The (110) surface of half-Heusler ScPtSb (space group F-43m) (ending in ScPtSb over ScPtSb, from the bulk band edges) was studied in HSE06, where its electron affinity (EA) equals 3.12 eV.
Within r²SCAN+rVV10, a (0 1 0) slab of C18H20CuN4O6 (space group #2) (H-terminated, with O (out of COH), N, H, C, CH (out of COH), CH, C and C beneath, from the bulk band edges) is found to have an ionisation energy of 4.86 eV.
Within r²SCAN with HSE06 band edges, a S-on-Te antisite defect in Cu2HfTe2S (space group #12) (Wyckoff 4i, x = 0.07, y = 0, z = 0.79, growth conditions giving the defect its lowest formation energy) is found to have a midgap formation energy of 0.24 eV.
A Ta-on-Mg antisite defect in magnesium ditantalate (MgTa2O6) (space group #60) was studied in DD-RSH-CAM, where its (2+/3+) triple donor level above the valence band equals 4.97 eV, its (2+/3+) triple donor level below the conduction band equals 2.17 eV, its (+/2+) double donor level above the valence band equals 5.81 eV, its (+/2+) double donor level below the conduction band equals 1.33 eV, its (2−/+) transition level above the valence band equals 5.92 eV and its (2−/+) transition level below the conduction band equals 1.22 eV.
The (111) surface of Sr2SiO4 (space group Fddd) (ending in Sr over O) was studied in r2SCAN, where its out-of-plane displacement of outer strontium atoms (positive away from the slab centre) equals -0.12 Å.
A vacant Mg site in magnesium orthotellurate (Mg3TeO6) (space group #148) (under the most favorable growth conditions for the defect) was studied in r²SCAN with HSE06 band edges, where its formation energy in the +2 charge state with the Fermi level at the valence band maximum equals 2.46 eV, its formation energy in the +1 charge state with the Fermi level at the valence band maximum equals 3.42 eV, its formation energy in the -1 charge state with the Fermi level at the valence band maximum equals 5.59 eV and its formation energy in the -2 charge state with the Fermi level at the valence band maximum equals 8.05 eV.
Within r²SCAN+rVV10 with HSE06 band edges, a vacant In site in In7AlAs8 (space group #216) (Wyckoff site 4a, (x, y, z) = (0, 0, 0), atomic chemical potentials minimizing the defect formation energy) (remark: further charges may be stable) is found to have a formation energy in the +1 charge state with the Fermi level at the valence band maximum of 1.98 eV, a formation energy in the 0 charge state with the Fermi level at the valence band maximum of 2.65 eV, a formation energy in the -1 charge state with the Fermi level at the valence band maximum of 3.35 eV, a formation energy in the -2 charge state with the Fermi level at the valence band maximum of 3.79 eV and a formation energy in the -3 charge state with the Fermi level at the valence band maximum of 4.40 eV.
Within r2SCAN, a (1 0 3) slab of DyFe2Ge2 (space group #139) (Fe-terminated, with Ge beneath) is found to have a specific surface energy of 1.25 J/m².
Within r2SCAN, a (2 0 1) slab of Nb4O5 (space group #137) (terminated by 2 O, with O, 2 O and Nb beneath, from the bulk band edges) is found to have an electron affinity (EA) of 3.76 eV.
A (0 0 1) slab of potassium monophosphide (KP) (space group #19) (K-terminated, with P beneath, from the bulk band edges) was studied in HSE06 (remark: The ionisation energy lies outside the usual range, so it may be wrong), where its electron affinity (EA) equals 0.00 eV.
Within r2SCAN, a (1 1 1) slab of cubic Laves phase MgCu2 (Mg-terminated, with Cu beneath and, on the other side, terminated by 3 Cu, with Mg beneath) is found to have a surface energy γ̄ (mean of top and bottom surfaces) of 1.41 J/m² and an isotropic part of the mean tensile surface stress of 0.3 N/m.
CdCoCl4 (space group C2/m) was studied in r²SCAN+U+rVV10, where its exfoliation energy per unit area equals 12.5 meV Å⁻², its energy of exfoliation equals 50 meV atom⁻¹, its exfoliation energy relative to a lower-energy bulk stacking equals 12.8 meV Å⁻² and its ionization potential (IP) of the isolated layer equals 7.95 eV.
A pair made of a vacant Zr site and a Ge-for-Zr substitution in monoclinic zirconium oxide was studied in HSE06 (remark: Ge_Zr–v_Zr(-4) may not be converged), where its magnetic moment (q = -4) equals 0 μ_B.
Interstitial P in Ba3In2P4 (space group #15) was studied in HSE06, where its (0/+) donor level above the valence band equals 0.68 eV, its (0/+) donor level below the conduction band equals 1.14 eV, its (−/0) acceptor level above the valence band equals 0.69 eV and its (−/0) acceptor level below the conduction band equals 1.13 eV.
Experimentally, MnAu4 (I4/m) has a saturation moment per atom of 0.83 μB (macroscopic magnetization). MnAu4 (space group #87) was studied in r2SCAN, where its μ_0M_s equals 0.60 T and its spin polarisation P(EF) equals -5 %.
A (1 0 -1) slab of Cu2(PO4)F (space group #15) (O-terminated, with O and Cu beneath) was studied in r2SCAN, where its out-of-plane displacement of outer oxygen atoms (positive away from the slab centre) equals -0.04 Å.